{"formula": "ReW3Se8", "sg": "Pmm2, No. 25", "case": "substitutional Mo impurity at the W site (Mo_W) (site 3 of 3), 1 out of 6", "xc": "r²SCAN+D3(BJ)", "energy of substitution [eV]": -0.44}
{"formula": "TaZrHf2Si2", "sg": "Fmm2, No. 42", "case": "(110) surface, 6.7 Å slab", "xc": "PBEsol", "electron work function [eV]": 3.58}
{"formula": "CuIrCa2N", "sg": "P4/mmm, No. 123", "case": "neutral N vacancy (V_N), 30-atom cell, chemical potentials of the pure elements", "xc": "r²SCAN", "E_f [eV]": 3.06}
{"formula": "Nb3Ti3Zr", "sg": "P2_1/m, No. 11", "case": "(010) surface, 11.8 Å slab", "xc": "HSE06", "average DOS within approximately ±0.2 eV of the Fermi level [states/eV per atom]": 1.036}